clean germanium (100) with p(2×2) buckled dimers versus amorphous SiO₂ with OH groups at a density of 4.1 nm⁻², initial uptake of SiH4 with no inhibitor, precursor at 10 Pa
functional: transition-state theory on HSE06-D3(BJ)//r²SCAN+rVV10 (no better than guessing on published processes)
remark: r2SCAN+rVV10 missed its lab check on sticking probabilities; first steps on ideal surfaces, not a film's selectivity; one patch of a glass that a learned potential made; the limits are for a further step that takes 1 s or no time; the slab has a lower form; this approach missed its lab check on selectivity
lower limit of log10 of the uptake rate on bare Ge over that on SiO2 (500 °C): 6.3
lower limit of log10 of the uptake rate on bare Ge over that on SiO2 (600 °C): 4.3
upper limit of log10 of the uptake rate on bare Ge over that on SiO2 (500 °C): 7.3
upper limit of log10 of the uptake rate on bare Ge over that on SiO2 (600 °C): 6.7